Task: estimate the r2SCAN+rVV10 result for a free-standing (100) film of 8 cation layers cut from polar orthorhombic (Pca21) Hf0.5Zr0.5O2 (polar axis c, Hf and Zr in alternate planes, in-plane lattice relaxed, with areas as cut, bare, faces named by its polarization as cut) (remark: not checked against measurements; the film left that phase as it relaxed, and what it became depends on the search).
Answer: ⟨q_Bader⟩ of cations in cation layer 1 (numbered from the surface that P points to) 2.61 e, ⟨q_Bader⟩ of cations in cation layer 2 (numbered from the surface that P points to) 2.65 e, ⟨q_Bader⟩ of cations in cation layer 3 (numbered from the surface that P points to) 2.66 e, ⟨q_Bader⟩ of cations in cation layer 4 (numbered from the surface that P points to) 2.66 e, ⟨q_Bader⟩ of cations in cation layer 5 (numbered from the surface that P points to) 2.66 e and ⟨q_Bader⟩ of cations in cation layer 6 (numbered from the surface that P points to) 2.66 e

Task: estimate the r2SCAN+rVV10 result for a free-standing (101) film of 3 cation layers cut from tetragonal (P42/nmc) ZrO2 (indexed on a 3.6 × 3.6 × 5.2 Å cell, in-plane lattice relaxed, with areas as cut, bare) (remark: not checked against measurements; the film left that phase as it relaxed, and what it became depends on the search).
Answer: average net cation charge from Bader analysis in cation layer 1 from the surface, mean of both surfaces 2.69 e and average net cation charge from Bader analysis in cation layer 2 from the surface, mean of both surfaces 2.70 e

Q: What does r2SCAN+rVV10 give for a slab model of the monoclinic HfO2 (-101) surface (P21/c, free-standing, 3 cation layers) (unpassivated) (remark: not checked against measurements; the film left that phase as it relaxed, and what it became depends on the search)?
A: The average net cation charge from Bader analysis in cation layer 1 from the surface, mean of both surfaces is 2.59 e and the average net cation charge from Bader analysis in cation layer 2 from the surface, mean of both surfaces is 2.62 e.